According to r²SCAN molecular dynamics, the recoil ejection of F from the surface of amorphous HfO2 with 6.7 OH per nm², then modified (added HF: 0.8 per nm²) (1.19 nm² slab at 0 K, F launched along the outward normal from 0.48 Å below the top atom, 1 bond to substrate Hf) (remark: not checked against measurements; the fragment may still share charge with the slab where its flight was stopped; a learned potential made the glass) has an outward kinetic energy left to the F once it has escaped (estimated after a recoil of 8.904 eV) of 0.50 eV.

According to DFT (LDA), NaCl-type Zn₀.₆₇Mg₀.₃₃O with Sn on 4.17% of cation sites, compensated by 4.17% cation-site vacancies (fully relaxed, single Zn₂₈Mg₁₆Sn₂O₄₈ SQS) (remark: not checked against measurements) has a lattice constant a of 4.211 Å.

According to r²SCAN + Kubo-Greenwood on PBEsol geometries, a-Ni₇₂Al₁₈C₁₀ (melt-quench amorphous model, initially aligned spins, no thermal disorder, ρ = ρ↑ρ↓/(ρ↑ + ρ↓)) (remark: the same calculation in PBEsol missed its lab check on glasses; spin mixing could raise it; some light atoms bonded to each other; this functional tends to overestimate metals' moments; a learned potential made the glass) has a residual resistivity of 97.0 μΩ cm.

According to DFT-r2SCAN, GaAlAs₂ (P-4m2) containing 1.4×10²¹ C atoms/cm³ in place of 12.5% of the Ga atoms (chemically ordered alloy, ordered neutral dopants, lattice constants fixed at pristine r2SCAN values, dopant site symmetry -42m) (remark: not checked against measurements) has a mean nearest-neighbor distance of C of 2.165 Å, a displacement of C from the lattice site of 0.00 Å and a mean nearest-neighbor distance of the replaced atom in the undoped host of 2.460 Å.

At the r²SCAN molecular dynamics level, the recoil ejection of N from the surface of initially clean Ru(0001) with 1.3 N atoms added per nm² (outermost N atom with 3 N-Ru bonds to the surface, recoil along the outward surface normal, 0.76 nm² cell, 0 K) (remark: this method missed its lab check on differences between elements' cohesive energies) shows a threshold recoil energy of 6.41 eV and a ratio of the threshold recoil energy to the frozen-atom removal energy of 1.03.

At the r²SCAN+rVV10 level, a single Ni adatom on bare Si(100), with buckled dimers (p(2×2)) (remark: this method missed its lab check on metal adatoms; the adatom is metastable, as it's lower once it enters or rearranges the surface; it lies within the top layers, so is no ordinary adatom) shows an adsorption energy from the free atom (negative if bound) of -4.157 eV.

According to r²SCAN+rVV10, the band of the C-H stretch of CH3 bonded to two Mo and Pt (the 2nd highest in wavenumber of 3 such; one mode per cell) at the reacting site after the step Pt(MeCp)Me3 → Pt(MeCp)Me2* + Me* on bare Mo(110) (1.1 nm² cell) (remark: other bonds also changed, which the equation doesn't show; the product may have lower forms) has a mean length of the stretching bonds of 1.105 Å and a Cartesian force constant between the bond's two atoms (along the bond) of 27.3 eV/Å².

According to r²SCAN+rVV10, a rearranged form of bare C54-TiSi2(001), after adsorbing 3.8 S per nm² (1.57 nm² cell) (remark: a rebuilt layer, which a real surface needn't reach) has a mean Bader charge before the modification (surface Si bonded to 1 S of the added atoms) of -0.63 e, a mean Bader charge after the modification (surface Si bonded to 1 S of the added atoms) of 0.01 e, a mean length of the intact back bonds to Si, Ti before the modification (surface Si bonded to 1 S of the added atoms) of 2.569 Å and a mean length of the intact back bonds to Si, Ti after the modification (surface Si bonded to 1 S of the added atoms) of 2.579 Å.

According to r²SCAN-D4//ωB97X-D3(BJ), the gas-phase abstraction Ru(MeCp)2 + H → Ru(cyclo[C(CH2)CHCHCHCH])(MeCp) + H2 (remark: the same calculation in ωB97M-V missed its lab check on transition metals' reaction enthalpies) has a reaction enthalpy at 298 K of -64.2 kJ/mol.

According to DFT-r2SCAN, interstitial N near the interface of amorphous SiO2 on amorphous InGaZnO4 (1.8 Å into the amorphous InGaZnO4 from interface 2, bonded to 1 Ga + 2 O at charge +3, bonded to 1 In + 1 O + 1 Si + 1 Zn at charge -1, Fermi level at the VBM of amorphous InGaZnO4, against N2 molecules) (remark: one site in one model; not checked against measurements) has a formation energy (charge +1) of 2.04 eV and a formation energy (charge 0) of 3.11 eV.

According to DFT-r2SCAN, vacancy-mediated migration of lithium in OsAl (Pm3̄m, no. 221) (replacing aluminum, with an aluminum-site vacancy as its partner) (remark: in the lowest pair an atom of Os has filled the Al vacancy and left its own site empty) has a Bader charge of Li (in the lowest state) of 0.83 e, a magnetic moment of Li (in the lowest state) of 0 μB, a relaxation volume (in the lowest state) of -2.9 Å³, a shortest Li-Os distance (in the lowest state) of 2.56 Å and a shortest Li-Al distance (in the lowest state) of 2.91 Å.

According to RPBE on r²SCAN+rVV10 geometries, a ferroelectric o-phase (Pca21) HfO₂ (001) layer between two grounded Mo (110) contacts (8 cation planes thick, bcc Mo strained to fit the film, abrupt single-domain model, polarization counted from cubic fluorite, with 1/2 O added and 1/2 H added for each outermost cation at its top interface, at the bottom electrode) (remark: the same calculation in r2SCAN+rVV10 missed its lab check; includes any change in the interface's bonding) has a change in the electron barrier on polarization switching (pointing away from the electrode minus toward it) of -0.49 eV.

According to r²SCAN-D4/SMD//B3LYP-D4, the aqueous cleavage of the Si-O bond of Si(OSi(OH)3)F2-OSi(OH)3 (a cluster model of SiO2) by H3PO4 (with 3 extra explicit water molecules and 1 M etchant, via an associative route) (remark: this method missed its lab check) has a Gibbs energy of the reactant complex relative to the separated reactants (25 °C) of 5.1 kJ/mol and a Gibbs energy of the intermediate relative to the separated reactants (adduct, 25 °C) of 3.4 kJ/mol.

According to HSE06 on r²SCAN+rVV10 geometries, antipolar Pbca-ZrO₂ with 6.25% of the host cations replaced by aluminum and 3.12% by tungsten (fully relaxed, single Zr₂₉Al₂WO₆₄ SQS) (remark: not checked against measurements) has an energy relative to the polar Pca21 phase of 19.5 meV per formula unit.

According to binary-encounter-Bethe (BEB) theory on G0W0 levels//ωB97X-D3(BJ), gaseous Mn(OAc) (name: (acetato)manganese) (remark: not checked against measurements) has a peak total electron-impact ionization cross section of 11.6 Å² and an electron energy at the peak of the ionization cross section of 86 eV.

At the r²SCAN+rVV10//rev-vdW-DF2 level, the reaction SiH2I2* → SiHI2* + H* on Ni/Si-terminated NiSi(111) precovered with 6.9 Cl per nm² (1.16 nm² cell) (remark: the same calculation in rev-vdW-DF2 missed its lab check on clean surfaces' barriers; the layer rearranges into a higher form than its reference, and a lower one may exist) shows a reverse activation barrier from the separately adsorbed products of 0.73 eV.